According to HSE06 on r2SCAN geometries, an In atom (bonded to 6 O at 2.16 to 2.30 Å) in non-crystalline In–Ga–Zn oxide with [In]:[Ga]:[Zn] = 2:2:1 (quenched, defect-free, sample ID 5) (remark: such values missed their lab check, which had only other elements; a learned potential made the glass) has a nuclear quadrupole interaction constant C_Q(¹¹⁵In) of -140 MHz.

At the r2SCAN level, an In atom (with a share of the trapped electrons; neighbours O at 2.12, 2.14, 2.20 and 2.63 Å; nearest metal In at 2.69 Å; 2.9 Å from the defect) at interstitial H (charge -1; as a hydroxyl; nearest metals In at 2.4 Å, In at 2.4 Å, In at 2.5 Å, In at 2.9 Å and Ga at 3.0 Å) in non-crystalline In–Ga–Zn oxide with [In]:[Ga]:[Zn] = 4:1:1 (remark: such values missed their lab check, which had only other elements; a learned potential made the glass; metals trap two of the electrons, and in HSE06 such forms are almost never as stable as charge +1; includes a lasting rearrangement of the glass) shows a nuclear quadrupole interaction constant C_Q(¹¹⁵In) of -330 MHz and an EFG tensor asymmetry of 0.71.

According to LAK on r2SCAN geometries, an In atom (bonded to 6 O at 2.10 to 2.40 Å) in non-crystalline In-Zn oxide of metal composition In:Zn = 1:2 (quenched, defect-free, sample ID 2) (remark: such values missed their lab check, which had only other elements; a learned potential made the glass) has a nuclear quadrupole interaction constant C_Q(¹¹⁵In) of -220 MHz.

According to r2SCAN with semicore states, an In atom (bonded to 6 O at 2.15 to 2.34 Å) in InGaZnO4 (amorphous, quench rate = 3 K/ps) (quenched, defect-free, sample ID 4) (remark: such values missed their lab check, which had only other elements; a learned potential made the glass; the sign means little, as η is near 1) has a nuclear quadrupole interaction constant C_Q(¹¹⁵In) of 125 MHz.

At the r2SCAN level, an In atom (bonded to 6 O; to 5 O without the defect; 2.90 Å from the defect) at interstitial H (charge +1; as a hydroxyl; nearest metals In at 2.5 Å, In at 2.6 Å, In at 2.8 Å, In at 2.9 Å and In at 2.9 Å) in non-crystalline In–Ga–Zn oxide with [In]:[Ga]:[Zn] = 10:1:1 (remark: such values missed their lab check, which had only other elements; a learned potential made the glass; the structure isn't a minimum in HSE06; includes a lasting rearrangement of the glass) shows a nuclear quadrupole interaction constant C_Q(¹¹⁵In) of -381 MHz and an EFG tensor asymmetry of 0.47.

At the r2SCAN level, an In atom (with a share of the trapped electrons; neighbours O at 2.09, 2.25, 2.35, 2.40, 2.42 and 2.46 Å; nearest metal In at 2.90 Å; 6.41 Å from the defect) at interstitial H (charge -1; as a hydroxyl; nearest metals Ga at 2.3 Å, In at 2.6 Å, Ga at 2.7 Å, In at 3.0 Å and Ga at 3.5 Å) in non-crystalline In-Ga oxide of metal composition In:Ga = 2:1 (remark: such values missed their lab check, which had only other elements; a learned potential made the glass; it may ionize in a larger cell; metals trap two of the electrons, and in HSE06 such forms are almost never as stable as charge +1; includes a lasting rearrangement of the glass) shows a nuclear quadrupole interaction constant C_Q(¹¹⁵In) of -272 MHz and an EFG tensor asymmetry of 0.60.

At the r2SCAN level, an In atom (bonded to 6 O; 3.73 Å from the defect) at an O vacancy holding one H (charge +1; as H on metal; the missing O was bonded to 2 In, 1 Ga and 1 Zn; nearest metals In at 2.0 Å, In at 2.2 Å, Zn at 2.5 Å, Ga at 2.8 Å and Zn at 3.6 Å) in non-crystalline In–Ga–Zn oxide with [In]:[Ga]:[Zn] = 5:1:3 (remark: such values missed their lab check, which had only other elements; a learned potential made the glass; the structure isn't a minimum in HSE06) shows a nuclear quadrupole interaction constant C_Q(¹¹⁵In) of 184 MHz and an EFG tensor asymmetry of 0.39.

According to LAK on r2SCAN geometries, an In atom (with a share of the trapped electrons; neighbours O at 2.08, 2.11 and 2.12 Å; nearest metal In at 2.76 Å; 3.77 Å from the defect) at interstitial H (charge -1; as a hydroxyl; nearest metals Zn at 2.4 Å, Zn at 2.4 Å, Ga at 3.1 Å, In at 3.4 Å and Ga at 3.4 Å) in non-crystalline In–Ga–Zn oxide with [In]:[Ga]:[Zn] = 1:1:4 (remark: such values missed their lab check, which had only other elements; a learned potential made the glass; metals trap two of the electrons, and in HSE06 such forms are almost never as stable as charge +1) has a nuclear quadrupole interaction constant C_Q(¹¹⁵In) of -208 MHz and an EFG tensor asymmetry of 0.66.

At the r2SCAN level, an In atom (with a share of the trapped electrons; neighbours O at 2.11, 2.20, 2.23, 2.37 and 2.41 Å; nearest metal Ga at 2.87 Å; 1.83 Å from the defect) at an O vacancy (charge 0; the missing O was bonded to 1 In, 1 Ga and 1 Zn; nearest metals Ga at 1.4 Å, In at 1.8 Å, Zn at 2.0 Å, In at 3.6 Å and In at 3.8 Å) in non-crystalline In–Ga–Zn oxide with [In]:[Ga]:[Zn] = 2:1:1 (remark: such values missed their lab check, which had only other elements; a learned potential made the glass; the sign means little, as η is near 1) shows a nuclear quadrupole interaction constant C_Q(¹¹⁵In) of -143 MHz and an EFG tensor asymmetry of 0.94.

According to LAK on r2SCAN geometries, an In atom (bonded to 6 O; to 5 O without the defect; 3.02 Å from the defect) at an O vacancy (charge +2; the missing O was bonded to 3 In; nearest metals In at 2.2 Å, In at 2.9 Å, In at 3.0 Å, Zn at 3.1 Å and Ga at 3.6 Å) in non-crystalline In–Ga–Zn oxide with [In]:[Ga]:[Zn] = 2:1:2 (remark: such values missed their lab check, which had only other elements; a learned potential made the glass) has a nuclear quadrupole interaction constant C_Q(¹¹⁵In) of -306 MHz.

According to LAK on r2SCAN geometries, an In atom (with a share of the trapped electrons; neighbours O at 2.12, 2.17, 2.17 and 2.21 Å; nearest metal In at 2.84 Å; 3.59 Å from the defect) at interstitial H (charge -1; as a hydroxyl; nearest metals Ga at 2.6 Å, Ga at 2.6 Å, In at 2.8 Å, Ga at 3.1 Å and Ga at 3.1 Å) in amorphous In-Ga oxide (In:Ga = 1:5) (remark: such values missed their lab check, which had only other elements; a learned potential made the glass; metals trap two of the electrons, and in HSE06 such forms are almost never as stable as charge +1) has a nuclear quadrupole interaction constant C_Q(¹¹⁵In) of 227 MHz and an EFG tensor asymmetry of 0.52.

According to HSE06 on r2SCAN geometries, an In atom (bonded to 5 O; to 6 O without the defect; 2.51 Å from the defect) at an O vacancy (charge 0; the missing O was bonded to 3 In and 1 Zn; nearest metals Zn at 1.8 Å, In at 2.0 Å, In at 2.5 Å, In at 2.7 Å and Zn at 2.8 Å) in non-crystalline In-Zn oxide of metal composition In:Zn = 1:1 (remark: such values missed their lab check, which had only other elements; a learned potential made the glass; the sign means little, as η is near 1) has a nuclear quadrupole interaction constant C_Q(¹¹⁵In) of -168 MHz.

According to HSE06 on r2SCAN geometries, an In atom (bonded to 5 O; to 6 O without the defect; 2.26 Å from the defect) at an O vacancy holding one H (charge -1; as H on metal; the missing O was bonded to 2 In and 1 Ga; nearest metals In at 2.0 Å, In at 2.3 Å, Ga at 2.4 Å, Ga at 3.0 Å and Zn at 3.5 Å) in non-crystalline In–Ga–Zn oxide with [In]:[Ga]:[Zn] = 3:1:2 (remark: such values missed their lab check, which had only other elements; a learned potential made the glass; metals trap two of the electrons, and in HSE06 such forms are almost never as stable as charge +1) has a nuclear quadrupole interaction constant C_Q(¹¹⁵In) of 337 MHz.

At the HSE06 on r2SCAN geometries level, an In atom (bonded to 6 O; 2.70 Å from the defect) at interstitial H (charge +1; as a hydroxyl; nearest metals In at 2.7 Å, In at 2.7 Å, In at 2.9 Å, Ga at 2.9 Å and In at 3.0 Å) in non-crystalline In-Ga oxide of metal composition In:Ga = 1:1 (remark: such values missed their lab check, which had only other elements; a learned potential made the glass) shows a nuclear quadrupole interaction constant C_Q(¹¹⁵In) of 106 MHz.

According to r2SCAN, an In atom (bonded to 5 O; 2.84 Å from the defect) at an O vacancy (charge 0; the missing O was bonded to 3 In; nearest metals In at 1.7 Å, In at 1.8 Å, In at 2.8 Å, In at 3.3 Å and In at 3.7 Å) in non-crystalline In-Zn oxide of metal composition In:Zn = 2:1 (remark: such values missed their lab check, which had only other elements; a learned potential made the glass) has a nuclear quadrupole interaction constant C_Q(¹¹⁵In) of 330 MHz and an EFG tensor asymmetry of 0.48.

According to r2SCAN with semicore states, an In atom (bonded to 6 O at 2.12 to 2.35 Å) in non-crystalline In–Ga–Zn oxide with [In]:[Ga]:[Zn] = 3:1:1 (quenched, defect-free, sample ID 1) (remark: such values missed their lab check, which had only other elements; a learned potential made the glass) has a nuclear quadrupole interaction constant C_Q(¹¹⁵In) of -130 MHz.

According to r2SCAN with semicore states, an In atom (bonded to 5 O at 2.06 to 2.31 Å) in non-crystalline In-Ga oxide of metal composition In:Ga = 1:2 (quenched, defect-free, sample ID 2) (remark: such values missed their lab check, which had only other elements; a learned potential made the glass) has a nuclear quadrupole interaction constant C_Q(¹¹⁵In) of 345 MHz.

According to r2SCAN, an In atom (bonded to 5 O; to 4 O without the defect; 3.92 Å from the defect) at an O vacancy holding one H (charge -1; as H on metal; the missing O was bonded to 2 In and 1 Ga; nearest metals Ga at 1.6 Å, In at 1.9 Å, In at 2.3 Å, In at 3.2 Å and Zn at 3.3 Å) in non-crystalline In–Ga–Zn oxide with [In]:[Ga]:[Zn] = 1:2:1 (remark: such values missed their lab check, which had only other elements; a learned potential made the glass; metals trap two of the electrons, and in HSE06 such forms are almost never as stable as charge +1) has a nuclear quadrupole interaction constant C_Q(¹¹⁵In) of -414 MHz and an EFG tensor asymmetry of 0.83.

According to r2SCAN, an In atom (bonded to 5 O; 2.81 Å from the defect) at interstitial H (charge +1; as a hydroxyl; nearest metals In at 2.5 Å, In at 2.6 Å, In at 2.8 Å, In at 2.9 Å and In at 2.9 Å) in non-crystalline In-Ga oxide of metal composition In:Ga = 3:1 (remark: such values missed their lab check, which had only other elements; a learned potential made the glass) has a nuclear quadrupole interaction constant C_Q(¹¹⁵In) of 162 MHz and an EFG tensor asymmetry of 0.23.

At the LAK on r2SCAN geometries level, an In atom (bonded to 5 O and 1 H; to 6 O without the defect; 1.89 Å from the defect) at an O vacancy holding one H (charge +1; as H on metal; the missing O was bonded to 1 In, 1 Ga and 2 Zn; nearest metals Zn at 1.9 Å, In at 2.0 Å, Ga at 2.9 Å, Zn at 3.5 Å and Zn at 3.6 Å) in amorphous In-Ga-Zn oxide (In:Ga:Zn = 5:1:6) (remark: such values missed their lab check, which had only other elements; a learned potential made the glass; includes a lasting rearrangement of the glass) shows a nuclear quadrupole interaction constant C_Q(¹¹⁵In) of -99 MHz.

At the LAK on r2SCAN geometries level, an In atom (bonded to 5 O at 2.04 to 2.23 Å) in non-crystalline In–Ga–Zn oxide with [In]:[Ga]:[Zn] = 1:1:2 (quenched, defect-free, sample ID 2) (remark: such values missed their lab check, which had only other elements; a learned potential made the glass; the sign means little, as η is near 1) shows a nuclear quadrupole interaction constant C_Q(¹¹⁵In) of -308 MHz.

At the LAK on r2SCAN geometries level, an In atom (bonded to 5 O; to 6 O without the defect; 3.00 Å from the defect) at interstitial H (charge -1; as a hydroxyl; nearest metals Ga at 2.4 Å, Zn at 2.6 Å, In at 2.7 Å, Ga at 2.8 Å and In at 2.9 Å) in non-crystalline In–Ga–Zn oxide with [In]:[Ga]:[Zn] = 3:2:1 (remark: such values missed their lab check, which had only other elements; a learned potential made the glass; it may ionize in a larger cell; metals trap two of the electrons, and in HSE06 such forms are almost never as stable as charge +1) shows a nuclear quadrupole interaction constant C_Q(¹¹⁵In) of -170 MHz.

At the r2SCAN with semicore states level, an In atom (bonded to 6 O at 2.13 to 2.39 Å) in non-crystalline In-Zn oxide of metal composition In:Zn = 5:1 (quenched, defect-free, sample ID 2) (remark: such values missed their lab check, which had only other elements; a learned potential made the glass) shows a nuclear quadrupole interaction constant C_Q(¹¹⁵In) of 264 MHz.

At the HSE06 on r2SCAN geometries level, an In atom (bonded to 6 O; to 5 O without the defect; 3.54 Å from the defect) at an O vacancy holding one H (charge +1; as H on metal; the missing O was bonded to 2 In, 1 Ga and 1 Zn; nearest metals Ga at 1.8 Å, In at 2.1 Å, Zn at 2.5 Å, In at 2.5 Å and In at 3.6 Å) in amorphous In-Ga-Zn oxide (In:Ga:Zn = 2:3:1) (remark: such values missed their lab check, which had only other elements; a learned potential made the glass) shows a nuclear quadrupole interaction constant C_Q(¹¹⁵In) of 383 MHz.

According to r2SCAN, an In atom (bonded to 5 O and 1 H; to 6 O without the defect; 1.80 Å from the defect) at an O vacancy holding two H (charge 0; as two H on metals; the missing O was bonded to 3 In and 1 Zn; nearest metals In at 2.1 Å, Zn at 2.1 Å, In at 2.2 Å, In at 2.6 Å and Zn at 2.9 Å) in non-crystalline In-Zn oxide of metal composition In:Zn = 1:3 (remark: such values missed their lab check, which had only other elements; a learned potential made the glass) has a nuclear quadrupole interaction constant C_Q(¹¹⁵In) of -310 MHz and an EFG tensor asymmetry of 0.52.